compound & case & method & remark & result \\
\hline
adsorbate-free Ag(111) surface & ordered monolayer of the alcohol C10H5F17O (R-OH → RO* + ½ H2, R = 1H,1H,2H,2H-perfluorodecyl), 2.78 molecules per nm², 1 per cell & r²SCAN+rVV10 on rev-vdW-DF2 geometries & this kind of calculation missed its lab check; such changes were mostly too negative & change in work function on coating -0.04 eV \\
bare (10-10)-oriented AlN surface & ordered monolayer of the sulfonic acid C6H6O3S (R-SO3H → RSO3* + H*, R = phenyl, H* on a surface anion), 4.32 molecules per nm², 2 per cell & BEEF-vdW on rev-vdW-DF2 geometries & this kind of calculation missed its lab check; such changes were mostly too negative & change in work function on coating (the step in the vacuum level, with no band bending) -1.30 eV \\
adsorbate-free Cu(110) surface & ordered monolayer of the thiol C6H6S (R-SH → RS* + ½ H2, R = phenyl), 3.72 molecules per nm², 1 per cell & r²SCAN+rVV10 on rev-vdW-DF2 geometries & this kind of calculation missed its lab check; without the metal adatoms that real thiolates bind; such changes were mostly too negative; a thicker slab binds a little more weakly & change in work function on coating -0.54 eV \\
clean (001) surface of monoclinic ZrO2 & ordered monolayer of C6H6O (R-OH → RO* + H*, R = phenyl, H* on a surface anion), 3.73 molecules per nm², 1 per cell & BEEF-vdW on rev-vdW-DF2 geometries & this kind of calculation missed its lab check; such changes were mostly too negative; the surface may rebuild to a lower form & change in work function on coating (the step in the vacuum level, with no band bending) -0.64 eV \\
adsorbate-free Au(111) surface & ordered monolayer of the phosphonic acid C12H11O3P (R-PO(OH)2 → RPO3H* + ½ H2, R = biphenyl-4-yl), 3.92 molecules per nm², 2 per cell & optB88-vdW on rev-vdW-DF2 geometries & this kind of calculation missed its lab check; such changes were mostly too negative; noisy by about 0.05 eV; without the herringbone reconstruction & change in work function on coating -0.87 eV \\
adsorbate-free Ni(111) surface & ordered monolayer of the sulfonic acid C4H10O3S (R-SO3H → RSO3* + ½ H2, R = butyl), 3.85 molecules per nm², 1 per cell & optB88-vdW on rev-vdW-DF2 geometries & this kind of calculation missed its lab check; such changes were mostly too negative; noisy by about 0.05 eV & change in work function on coating -0.44 eV \\
uncovered β-Ga2O3 (010) surface & ordered monolayer of the alcohol C12H26O (R-OH → RO* + H*, R = dodecyl, H* on a surface anion), 2.91 molecules per nm², 2 per cell & rev-vdW-DF2 & this kind of calculation missed its lab check; such changes were mostly too negative & change in work function on coating (the step in the vacuum level, with no band bending) -1.36 eV \\
adsorbate-free Ta(110) surface & ordered monolayer of the carboxylic acid C3H6O2 (R-COOH → RCOO* + ½ H2, R = ethyl), 5.21 molecules per nm², 2 per cell & rev-vdW-DF2 & this kind of calculation missed its lab check; such changes were mostly too negative; a carboxylate has bent over, and binds through its carbon too & change in work function on coating -1.30 eV \\
adsorbate-free Rh(111) surface & ordered monolayer of the phosphonic acid C4H11O3P (R-PO(OH)2 → RPO3* + H2, R = butyl), 4.6 molecules per nm², 2 per cell & BEEF-vdW on rev-vdW-DF2 geometries & this kind of calculation missed its lab check; such changes were mostly too negative & change in work function on coating -0.90 eV \\
adsorbate-free Pt(111) surface & ordered monolayer of the phosphonic acid C11H23O3P (R-PO(OH)2 → RPO3H* + ½ H2, R = undec-10-enyl), 5 molecules per nm², 1 per cell & optB88-vdW on rev-vdW-DF2 geometries & this kind of calculation missed its lab check; such changes were mostly too negative; noisy by about 0.05 eV; includes a rearrangement of the surface & change in work function on coating -1.88 eV \\
bare (110)-oriented NiAl surface & ordered monolayer of the sulfonic acid C6H6O3S (R-SO3H → RSO3* + ½ H2, R = phenyl), 3.46 molecules per nm², 2 per cell & r²SCAN+rVV10 on rev-vdW-DF2 geometries & this kind of calculation missed its lab check; such changes were mostly too negative & change in work function on coating -1.38 eV \\
bare RuO2(110) & ordered monolayer of the thiol C18H38S (R-SH → RS* + H*, R = octadecyl, H* on a surface anion), 5.1 molecules per nm², 2 per cell & r²SCAN+rVV10 on rev-vdW-DF2 geometries & this kind of calculation missed its lab check; r2SCAN+rVV10's magnetism here may be an artefact; such changes were mostly too negative; without spin, though the layer may be magnetic & change in work function on coating -2.06 eV \\
bare Ir(111) & ordered monolayer of the sulfonic acid C6H6O3S (R-SO3H → RSO3* + ½ H2, R = phenyl), 5.24 molecules per nm², 2 per cell & BEEF-vdW on rev-vdW-DF2 geometries & this kind of calculation missed its lab check; such changes were mostly too negative & change in work function on coating -3.35 eV \\
bare rutile TiO2(110) & ordered monolayer of the sulfonic acid C12H26O3S (R-SO3H → RSO3* + H*, R = dodecyl, H* on a surface anion), 3.49 molecules per nm², 2 per cell & BEEF-vdW on rev-vdW-DF2 geometries & this kind of calculation missed its lab check; sensitive to the slab's thickness; such changes were mostly too negative & change in work function on coating (the step in the vacuum level, with no band bending) -0.79 eV \\
bare GaN(10-10) & ordered monolayer of the phosphonic acid C10H6F17O3P (R-PO(OH)2 → RPO3H* + H*, R = 1H,1H,2H,2H-perfluorodecyl, H* on a surface anion), 2.03 molecules per nm², 1 per cell & r²SCAN+rVV10 on rev-vdW-DF2 geometries & this kind of calculation missed its lab check; such changes were mostly too negative; protons moved, so the layer isn't quite the equation's product & change in work function on coating (the step in the vacuum level, with no band bending) 0.69 eV \\
pristine (110) surface of rutile SnO2 & ordered monolayer of the sulfonic acid C8H18O3S (R-SO3H → RSO3* + H*, R = octyl, H* on a surface anion), 4.66 molecules per nm², 2 per cell & rev-vdW-DF2 & this kind of calculation missed its lab check; sensitive to the slab's thickness; such changes were mostly too negative; not every molecule is bonded to the surface & change in work function on coating (the step in the vacuum level, with no band bending) -0.77 eV \\
bare wurtzite ZnO(10-10) & ordered monolayer of the sulfonic acid C4H10O3S (R-SO3H → RSO3* + H*, R = butyl, H* on a surface anion), 2.98 molecules per nm², 1 per cell & rev-vdW-DF2 & this kind of calculation missed its lab check; such changes were mostly too negative & change in work function on coating (the step in the vacuum level, with no band bending) 0.27 eV \\
bare CoSi2(111), ending in a Si-Co-Si trilayer & ordered monolayer of the phosphonic acid C12H27O3P (R-PO(OH)2 → RPO3H* + ½ H2, R = dodecyl), 3.28 molecules per nm², 2 per cell & BEEF-vdW on rev-vdW-DF2 geometries & this kind of calculation missed its lab check; such changes were mostly too negative & change in work function on coating -1.11 eV \\
clean (-111) surface of monoclinic HfO2 & ordered monolayer of the carboxylic acid C7H5F9O2 (R-COOH → RCOO* + H*, R = 1H,1H,2H,2H-perfluorohexyl, H* on a surface anion), 2.29 molecules per nm², 1 per cell & optB88-vdW on rev-vdW-DF2 geometries & this kind of calculation missed its lab check; such changes were mostly too negative & change in work function on coating (the step in the vacuum level, with no band bending) -0.38 eV \\
bare (100)-oriented TiC surface & ordered monolayer of the thiol C12H26S (R-SH → RS* + ½ H2, R = dodecyl), 5.36 molecules per nm², 1 per cell & r²SCAN+rVV10 on rev-vdW-DF2 geometries & this kind of calculation missed its lab check; such changes were mostly too negative & change in work function on coating -2.22 eV \\
α-Al2O3(0001) hydroxylated to 15.3 bridge-bonded OH per nm² & ordered monolayer of the silanetriol C6H3F5O3Si (O-H* + R-Si(OH)3 → O-Si(OH)2R* + H2O, R = pentafluorophenyl), 2.56 molecules per nm², 1 per cell & r²SCAN+rVV10 on rev-vdW-DF2 geometries & this kind of calculation missed its lab check; such changes were mostly too negative; the silanes aren't cross-linked & change in work function on coating (the step in the vacuum level, with no band bending) 2.16 eV \\
bare Al(111) & ordered monolayer of the carboxylic acid C19H38O2 (R-COOH → RCOO* + ½ H2, R = octadecyl), 4.15 molecules per nm², 2 per cell & optB88-vdW on rev-vdW-DF2 geometries & this kind of calculation missed its lab check; such changes were mostly too negative; noisy by about 0.05 eV; a thicker slab binds a little more weakly & change in work function on coating -1.53 eV \\
bare tetragonal SrTiO3(001), SrO-ended & ordered monolayer of the carboxylic acid C11H5F17O2 (R-COOH → RCOO* + H*, R = 1H,1H,2H,2H-perfluorodecyl, H* on a surface anion), 3.3 molecules per nm², 1 per cell & rev-vdW-DF2 & this kind of calculation missed its lab check; such changes were mostly too negative & change in work function on coating (the step in the vacuum level, with no band bending) 3.25 eV \\
bare (110)-oriented RuAl surface & ordered monolayer of the carboxylic acid C9H18O2 (R-COOH → RCOO* + ½ H2, R = octyl), 3.99 molecules per nm², 1 per cell & BEEF-vdW on rev-vdW-DF2 geometries & this kind of calculation missed its lab check; r2SCAN+rVV10's magnetism here may be an artefact; such changes were mostly too negative & change in work function on coating -1.34 eV \\
adsorbate-free W(110) surface & ordered monolayer of the phosphonic acid C18H39O3P (R-PO(OH)2 → RPO3H* + ½ H2, R = octadecyl), 4.04 molecules per nm², 2 per cell & BEEF-vdW on rev-vdW-DF2 geometries & this kind of calculation missed its lab check; such changes were mostly too negative & change in work function on coating -2.56 eV \\
bare W2N(001) crystallizing in the tetragonal β-Mo2N type & ordered monolayer of the thiol C4H10S (R-SH → RS* + ½ H2, R = butyl), 5.46 molecules per nm², 1 per cell & BEEF-vdW on rev-vdW-DF2 geometries & this kind of calculation missed its lab check; such changes were mostly too negative & change in work function on coating -0.76 eV \\
adsorbate-free Ru(0001) surface & ordered monolayer of the carboxylic acid C12H25NO2 (R-COOH → RCOO* + ½ H2, R = 11-aminoundecyl), 4.54 molecules per nm², 2 per cell & BEEF-vdW on rev-vdW-DF2 geometries & this kind of calculation missed its lab check; such changes were mostly too negative & change in work function on coating -2.23 eV \\